First-principles data

At the HSE06 hybrid DFT level, the (Fe$_{Ga}$ + Ca$_{Ga}$) complex in monoclinic gallium oxide (charge +1, spin 3/2, on the Ga site with 6 O at a mean 2.00 Å and the Ga site with 6 O at a mean 2.00 Å, about C1 symmetry, nucleus: O with 1 Fe at 1.74 Å, 1 Ga at 1.92 Å and 1 Ca at 2.28 Å, 1.74 Å from the atom with the most spin) (remark: the ground state is unsure) shows a ¹⁷O HFC principal value A$_{ii}$ (lowest in magnitude) of 8.65 MHz, an intermediate-magnitude principal value of the ¹⁷O hyperfine tensor of -17.0 MHz, an oxygen-17 hyperfine interaction tensor eigenvalue farthest from zero of -26.9 MHz and an A$_{iso}$^core(¹⁷O) of 9.43 MHz.

At the DD-PBE0 on HSE06 geometries level, Hg on Si's site in zinc-blende SiGe (space group F-43m) (an ordered alloy, charge -1, spin 1/2, about Cs symmetry, nucleus: Hg with 4 Ge at 2.50 to 2.63 Å, part of the defect, 2.63 Å from the atom with the most spin) (remark: sensitive to the k-mesh) shows a Voronoi spin population of the atom of 0.107 electrons.